Calculated properties

Bi2TeO6 (Cmce, #64), (110)-oriented surface, terminated by half a layer of TeO2 over O by r2SCAN → outer atoms move out from slab middle (O) -0.02 Å, outer atoms move out from slab middle (Te) 0.16 Å
CePb2Cl8 (C2/m, #12) by r2SCAN+rVV10 → energy above hull 52 meV/atom, cohesive energy 3.70 eV/atom, density 4.30 g/cm³, formation energy with spin-orbit coupling -1.735 eV/atom
ordered SrTe0.75S0.25 (P2/c, #13), (010)-oriented surface, terminated by 2 Te over 2 Sr, from the bulk band edges by HSE06 → ionization potential 5.1 eV
Co2GdBaO5 (P4/mmm, #123), (101)-oriented surface, terminated by half a layer of Ba over O by r2SCAN → surface energy 0.9 J/m²
ordered Ga0.5Al0.5Te (P-6m2, #187), Al vacancy (V(Al)), in the growth that favours it most by r2SCAN+rVV10 with HSE06 band edges → formation energy with Fermi level in mid gap 1.34 eV
β-vanadium pentoxide, substitutional N on the O site (N(O)), site 2e at 0.44 0.25 0.32 by HSE06 (remark: further charges may be stable) → transition level above valence band (+3/+2) 1.26 eV, transition level below conduction band (+3/+2) 1.63 eV, transition level above valence band (+2/-1) 1.80 eV, transition level below conduction band (+2/-1) 1.09 eV
ZrCrF6 (I4/mmm, #139), neutral Zr vacancy (V(Zr)), Zr-rich by r2SCAN+U → defect formation energy 9.8 eV
Ce0.25Zr0.75O2 (P21/c, #14), configurationally random alloy by r2SCAN → volume 12 Å³ per atom